{"compound": "TiWAl6", "space_group": "P4/mmm, no. 123", "system": "under biaxial strain of -2.4% in the (001) plane, other dimensions fixed", "method": "WC", "density of states within about 0.2 eV of the Fermi energy [states/eV per atom]": 0.305}